First-principles data

| formula | space group | case | method | average distance between Ti and its 7 nearest neighbours [Å] | average distance between Ta and its 7 nearest neighbours [Å] |
|---|---|---|---|---|---|
| TiTaZr₂Si₄ | Pm | 2/2 SL | DFT-PBEsol | 2.631 | 2.662 |